compound	symmetry	case	theory	remark	result
SiO<sub>2</sub>(101) (α-cristobalite, 4.9 single silanols/nm²)	-	band of the O-H stretch of weakly hydrogen-bonded OH bonded to Si (the lower in wavenumber of 2 such; 3 modes per cell) at the reacting site before the step O-SiMe3* + AlCl3 → O-AlCl2* + SiMe3Cl (earlier: SiMe3(NMe2) binds at O-H and loses NMe2 as HNMe2), 1.6 nm² cell	DFT-PBEsol	such values missed their lab check in r2SCAN+rVV10	intensity-weighted centroid of the harmonic frequencies 3489 cm-1
H<sub>3</sub>PO<sub>4</sub>-mediated hydrolysis of the Si-O bond in the Si(CH<sub>2</sub>CH<sub>2</sub>CF<sub>3</sub>)(OH)<sub>2</sub>-OSiH<sub>3</sub> cluster (low-k film or silane monolayer model) in aqueous solution	-	3 further explicit waters, etchant at 1 mol/L, associative path	PBE0-D3(BJ)/SMD//B3LYP-D4	this method missed its lab check	Δ‡G at 25 °C (greatest increase from the reactants or any preceding local minimum) 91.3 kJ mol⁻¹; log10 of the per-bond transition state theory rate in s⁻¹ at 25 °C in 1 M etchant -3.2
diamond cubic Si	-	selenium–tin defect pair (Se<sub>Si</sub>–Sn<sub>Si</sub>), charge +1, spin 1/2, about C3v symmetry, nucleus: Si with 4 Si at 2.35 to 2.36 Å, 3.7 Å from the atom with the most spin, mean of 6 alike	r2SCAN on HSE06 geometries	probably depends on the cell's size	N↑ − N↓ in the atom's Voronoi cell 0.012 electrons
bare (010) surface of NiSi (space group Pnma, b < a and b < c)	-	Nb atom (in Cl3Nb; bonded to 3 Cl, and to 4 Si and 4 Ni of the surface) of reacted NbCl5 (split into Cl3Nb (on Ni and Si), Cl (on Si) and Cl (on Ni and Si)), coverage 0.89 per nm²	r2SCAN on r2SCAN+rVV10 geometries	the thin slab distorts; the surface is metastable, as it has a lower form; other products may be lower	Bader charge on Nb in the ground state 1.34 e; Bader charge on core-ionised Nb, counting the hole's positive charge 0.80 e; ΔN<sub>Bader</sub> of the adsorbate (core-hole state minus ground state, overestimates charge transfer) 1.48
reaction Ir(C2H4)2(Cp)* → Ir(C2H4)(Cp)* + C2H4* on Ir(211) precovered with 7.7 O per nm²	-	1.82 nm² cell	harmonic transition-state theory on optB88-vdW//rev-vdW-DF2	the same calculation in rev-vdW-DF2 missed its lab check on clean surfaces' barriers; may be too fast, as any rise to the separated fragments isn't counted	log10 k<sub>fwd</sub> (s⁻¹) at 200 °C 5.1; log10 k<sub>fwd</sub> (s⁻¹) at 300 °C 6.6; log10 k<sub>fwd</sub> (s⁻¹) at 400 °C 7.7; log10 of the unblocked reaction probability per gas-surface encounter at 300 °C (no blocking by the layer) 0.0
galena (PbS)	Fm-3m, no. 225	substitutional cobalt impurity at the lead site (Co<sub>Pb</sub>)	r2SCAN+rVV10 with HSE06 band edges	spin-orbit coupling matters here, and is left out; less sure for a partly filled d or f shell; a charge may not be stable; this method missed its lab check	acceptor level (0/−) above E<sub>v</sub> 0.74 eV; acceptor level (0/−) below E<sub>c</sub> 0.06 eV
amorphous InGaZnO_x (In/Ga/Zn molar ratio 1/1/2)	-	In atom (bonded to 5 O; 3.74 Å from the defect) at an O vacancy (charge +2; the missing O was bonded to 2 In and 2 Zn; nearest metals Zn at 2.3 Å, In at 2.3 Å, In at 2.4 Å, Zn at 2.9 Å and Zn at 3.2 Å)	HSE06 on r2SCAN geometries	such values missed their lab check, which had only other elements; a learned potential made the glass; includes a lasting rearrangement of the glass	¹¹⁵In C_Q -199 MHz
zinc-blende GaAs	-	substitutional chlorine impurity at the arsenic site (Cl<sub>As</sub>), net spin 0 μB at charge +2 and 1 μB at charge +1	HSE06 + one-dimensional multiphonon theory	one charge is never the lowest (negative U); from an extrapolated curve; such values missed their lab check badly, and real capture can be far faster	direct MPE hole capture cross section at 300 K (initial charge +1) 1.4e-19 cm²; direct MPE hole capture cross section at 150 K (initial charge +1) 1.4e-22 cm²; direct MPE hole capture cross section at 450 K (initial charge +1) 2.5e-18 cm²; direct multiphonon rate coefficient for hole capture at T = 300 K into the defect with initial charge q = +1 2.1e-12 cm³/s; activation energy of the hole capture cross section near 300 K for charge state +1 0.21 eV
cubic BN (F-43m) doped with Be on 1.56% of the B sites (1.3×10²¹ cm⁻³)	-	periodic array of neutral dopants, at the undoped r2SCAN lattice, no spin-orbit coupling	HSE06 on r2SCAN geometries	this method missed its lab check	calculated energy gap change due to doping, between the band edges of host character -0.092 eV
amorphous In-Ga-Zn oxide (In:Ga:Zn = 3:2:1)	-	Zn atom (bonded to 5 O; 3.83 Å from the defect) at an O vacancy (charge +2; the missing O was bonded to 1 In, 2 Ga and 1 Zn; nearest metals Zn at 2.4 Å, Ga at 2.5 Å, In at 2.8 Å, Ga at 2.9 Å and Ga at 3.5 Å)	LAK on r2SCAN geometries	such values missed their lab check; a learned potential made the glass	zinc-67 quadrupolar coupling C_Q 12.7 MHz
corundum (Al<sub>2</sub>O<sub>3</sub>)	-	calcium–zinc defect pair (Ca<sub>Al</sub>–Zn<sub>Al</sub>), charge -1, spin 1/2, about C1 symmetry	DD-PBE0 on HSE06 geometries	-	net unpaired spin on all aluminum atoms combined -0.01 electrons; net unpaired spin on all calcium atoms combined 0.01 electrons; net unpaired spin on all oxygen atoms combined 1.00 electrons; net unpaired spin on all zinc atoms combined 0.00 electrons
step HCOOH* → HCO* + OH* on the (110) surface of molybdenum precovered with 2.3 (Cp) per nm²	-	1.75 nm² cell	harmonic transition-state theory on r2SCAN+rVV10//rev-vdW-DF2	the same calculation in rev-vdW-DF2 missed its lab check on clean surfaces' barriers; any barrier to entering the layer is left out	log10 of the unblocked reaction probability per gas-surface encounter at 300 °C (no blocking by the layer) 0.0
HfO<sub>2</sub>, tetragonal, S.G. P42/nmc, cation sites 6.25% La and 6.25% P	-	stress-free, one quasi-random Hf28La2P2O64 cell	r2SCAN+rVV10	not checked against measurements; the tetragonal cell is distorted, and is tetragonal only on average	calculated bandgap energy (counting any defect levels) 4.92 eV
H interstitial in amorphous In-Mg-O (In:Mg = 5:1)	-	mean over 5 sites with 1 In + 2 Mg around the hydroxyl's O	hybrid DFT (HSE06)	a learned potential made the glass; not checked against measurements	lowest single-hop barrier for proton transfer to another O, charge +1 0.69 eV
(2×1)-reconstructed Ge(100) surface with each dimer atom capped by a single H	-	etch step (*Ge)GeH3 + *Ge-H → *Ge + *Ge + GeH4(g) (GeH4 leaving, with a neighbour's H; once the site has reacted with 2 H2), 1.28 nm² cell	HSE06-D3(BJ)//r2SCAN+rVV10	r2SCAN+rVV10 missed its lab check on desorption; may include the relief of strain in an etched pit	ΔE<sub>rxn</sub> (to separated products) 1.59 eV; desorption energy E<sub>des</sub> of the volatile product 0.39 eV
molybdenum sulfide (MoS<sub>2</sub>)	-	recoil event initiated on the sulfur sublattice, 2H polytype, bonded to 3 Mo, 150-atom cell at 0 K, at r2SCAN+rVV10's lattice, kicked along [0.7 0.3 -1 0.48], 31° from pointing at a bonded neighbour, on a line that passes 0.8 Å from the S atom 4.4 Å ahead	r2SCAN molecular dynamics	-	maximum kinetic energy of any atom other than the PKA at a recoil energy of 6.91 eV 1.9 eV; maximum kinetic energy of any atom other than the PKA at a recoil energy of 11.9 eV 3.3 eV; maximum kinetic energy of any atom other than the PKA at a recoil energy of 20.6 eV 5.3 eV; maximum kinetic energy of any atom other than the PKA at a recoil energy of 24.8 eV 6.3 eV; maximum kinetic energy of any atom other than the PKA at a recoil energy of 29.7 eV 7.2 eV; maximum kinetic energy of any atom other than the PKA at a recoil energy of 35.7 eV 8.1 eV